{"formula": "orthorhombic LaLuNi2Si4", "sg": "Amm2", "xc": "r2SCAN", "C_abs/V of a small sphere in water (400–700 nm) [μm²/μm³]": 15, "C_abs/V of a small sphere in water (700–1350 nm) [μm²/μm³]": 7.1}
{"formula": "tetragonal Mn3Pd4Ga", "sg": "I4/mmm", "xc": "r2SCAN", "C_abs/V of a small sphere in water (400–700 nm) [μm²/μm³]": 13, "C_abs/V of a small sphere in water (700–1350 nm) [μm²/μm³]": 4.4}
{"formula": "orthorhombic La2Au3Sn", "sg": "Pmm2", "xc": "r2SCAN", "C_abs/V of a small sphere in water (400–700 nm) [μm²/μm³]": 21, "C_abs/V of a small sphere in water (700–1350 nm) [μm²/μm³]": 7.2}
{"formula": "orthorhombic ordered HfGa0.5Al0.5", "sg": "Amm2", "xc": "r2SCAN", "C_abs/V of a small sphere in water (400–700 nm) [μm²/μm³]": 15, "C_abs/V of a small sphere in water (700–1350 nm) [μm²/μm³]": 6.5}
{"formula": "tetragonal Au3Zn4Ga", "sg": "P4/mmm", "xc": "r2SCAN", "C_abs/V of a small sphere in water (400–700 nm) [μm²/μm³]": 8.4, "C_abs/V of a small sphere in water (700–1350 nm) [μm²/μm³]": 2.4}
{"formula": "trigonal Pd4Cu3As2", "sg": "P-3m1", "xc": "r2SCAN", "C_abs/V of a small sphere in water (400–700 nm) [μm²/μm³]": 19, "C_abs/V of a small sphere in water (700–1350 nm) [μm²/μm³]": 6.3}
{"formula": "tetragonal Hf3Mn2Ga", "sg": "P4/mmm", "xc": "r2SCAN", "C_abs/V of a small sphere in water (400–700 nm) [μm²/μm³]": 7.9, "C_abs/V of a small sphere in water (700–1350 nm) [μm²/μm³]": 3.3}
{"formula": "orthorhombic Y2Zn2Sn", "sg": "Cmmm", "xc": "r2SCAN", "C_abs/V of a small sphere in water (400–700 nm) [μm²/μm³]": 16, "C_abs/V of a small sphere in water (700–1350 nm) [μm²/μm³]": 6.7}
{"formula": "orthorhombic Ca2Ge2Bi", "sg": "Cmmm", "xc": "r2SCAN+rVV10", "C_abs/V of a small sphere in water (400–700 nm) [μm²/μm³]": 11, "C_abs/V of a small sphere in water (700–1350 nm) [μm²/μm³]": 13}
{"formula": "rhombohedral ScZr4Ni5Sn5", "sg": "R3m", "xc": "r2SCAN", "C_abs/V of a small sphere in water (400–700 nm) [μm²/μm³]": 7.6, "C_abs/V of a small sphere in water (700–1350 nm) [μm²/μm³]": 1.6}
{"formula": "tetragonal Ca2Pd4InGe3", "sg": "P-4m2", "xc": "r2SCAN", "C_abs/V of a small sphere in water (400–700 nm) [μm²/μm³]": 35, "C_abs/V of a small sphere in water (700–1350 nm) [μm²/μm³]": 4.9}
{"formula": "monoclinic Ag4Se2S", "sg": "C2/m", "xc": "r2SCAN", "C_abs/V of a small sphere in water (400–700 nm) [μm²/μm³]": 9.5, "C_abs/V of a small sphere in water (700–1350 nm) [μm²/μm³]": 4.8}
{"formula": "orthorhombic SrCaAgSi3", "sg": "Fmmm", "xc": "r2SCAN", "C_abs/V of a small sphere in water (400–700 nm) [μm²/μm³]": 9.9, "C_abs/V of a small sphere in water (700–1350 nm) [μm²/μm³]": 6.0}
{"formula": "Y2RuZn", "sg": "Fm-3m", "xc": "r2SCAN", "C_abs/V of a small sphere in water (400–700 nm) [μm²/μm³]": 18, "C_abs/V of a small sphere in water (700–1350 nm) [μm²/μm³]": 8.5}
{"formula": "MoCr2MnAl2", "sg": "P4mm", "xc": "r2SCAN", "C_abs/V of a small sphere in water (400–700 nm) [μm²/μm³]": 9.8, "C_abs/V of a small sphere in water (700–1350 nm) [μm²/μm³]": 3.6}
{"formula": "orthorhombic BaSr2Ga2Sn2", "sg": "Immm", "xc": "r2SCAN", "C_abs/V of a small sphere in water (400–700 nm) [μm²/μm³]": 13, "C_abs/V of a small sphere in water (700–1350 nm) [μm²/μm³]": 3.9}
{"formula": "tetragonal CsRh2As2", "sg": "I4/mmm", "xc": "r2SCAN", "C_abs/V of a small sphere in water (400–700 nm) [μm²/μm³]": 13, "C_abs/V of a small sphere in water (700–1350 nm) [μm²/μm³]": 8.3}
{"formula": "orthorhombic LiBaGe2", "sg": "Pnma", "xc": "r2SCAN", "C_abs/V of a small sphere in water (400–700 nm) [μm²/μm³]": 11, "C_abs/V of a small sphere in water (700–1350 nm) [μm²/μm³]": 7.0}
{"formula": "NaTl2", "sg": "I4/mmm", "xc": "r2SCAN", "C_abs/V of a small sphere in water (400–700 nm) [μm²/μm³]": 9.9, "C_abs/V of a small sphere in water (700–1350 nm) [μm²/μm³]": 5.5}
{"formula": "orthorhombic PtBeSi", "sg": "Pnma", "xc": "r2SCAN", "C_abs/V of a small sphere in water (400–700 nm) [μm²/μm³]": 11, "C_abs/V of a small sphere in water (700–1350 nm) [μm²/μm³]": 4.3}
{"formula": "cubic Sc2PdAu", "sg": "Fm-3m", "xc": "r2SCAN", "C_abs/V of a small sphere in water (400–700 nm) [μm²/μm³]": 29, "C_abs/V of a small sphere in water (700–1350 nm) [μm²/μm³]": 7.9}
{"formula": "orthorhombic Y2In3Sn", "sg": "Pmm2", "xc": "r2SCAN", "C_abs/V of a small sphere in water (400–700 nm) [μm²/μm³]": 14, "C_abs/V of a small sphere in water (700–1350 nm) [μm²/μm³]": 3.6}
{"formula": "BaPuTi2O6", "sg": "P4/mmm", "xc": "r2SCAN+U", "C_abs/V of a small sphere in water (400–700 nm) [μm²/μm³]": 2.8, "C_abs/V of a small sphere in water (700–1350 nm) [μm²/μm³]": 14}
{"formula": "monoclinic MgPdZn11", "sg": "C2/m", "xc": "r2SCAN", "C_abs/V of a small sphere in water (400–700 nm) [μm²/μm³]": 9.1, "C_abs/V of a small sphere in water (700–1350 nm) [μm²/μm³]": 2.2}